Simulation summary

Within LAK, neutral antisite manganese on the cobalt sublattice in CoMnF<sub>4</sub> in Cmm2 (24-atom cell) is found to have a net spin moment of the cell of 2 μB and a largest spin moment on one atom of 4.615 μB.
Experiment gives undoped In0.5Ga0.25Al0.25P (alloy, F-43m) a band gap of 2.25 eV (disordered alloy, at direct-indirect crossover composition). A neutral Ga antisite on the In site (GaIn) (site 2 of 2) in ordered In0.5Ga0.25Al0.25P in R3m, No. 160 (32-atom cell) was studied in HSE06@PBE, where its calculated widest gap near the Fermi level equals 1.624 eV and its calculated gap between filled and empty levels equals 1.624 eV.
Within PW91, neutral antisite molybdenum on the sulfur sublattice (next to 3 Mo) in ordered W<sub>0.5</sub>Mo<sub>0.5</sub>S<sub>2</sub> in P-6m2 (24-atom cell, from the pure elements) (remark: doubtful: it includes the strain energy of another functional's geometry) is found to have a formation energy of 4.86 eV.
WTiGe<sub>2</sub>Si<sub>2</sub> in F222 was studied in PET-OMat-S (machine-learned potential) (remark: without LO-TO splitting), where its highest zone-center phonon frequency equals 394 cm⁻¹.
The (11-20) surface of Hg2SSe in P3m1 (8.5 Å film) was studied in SCAN (remark: doubtful: it includes the strain energy of another functional's geometry), where its surface energy equals 0.14 J/m².
Within r²SCAN, a substitutional lead impurity at the titanium site in fluorite-type TiH<sub>2</sub> (1 in 8) is found to have a lattice constant a of 4.541 Å, a mean distance from the doped site to its 8 nearest neighbours of 2.454 Å and a change in volume per atom of 9.200 %.
Within HSE, a neutral aluminum vacancy (site 2 of 2) in Al<sub>2</sub>GaN<sub>3</sub> in P6<sub>3</sub>mc (48-atom cell) is found to have a calculated gap between filled and empty levels of 1.130 eV, a net spin moment of the cell of 3 μB and a largest spin moment on one atom of 0.554 μB.
Within GGA-PBE, the (11-20) surface of NiCuIn in P3m1 (6.5 Å film) is found to have a calculated band gap of 0.00 eV.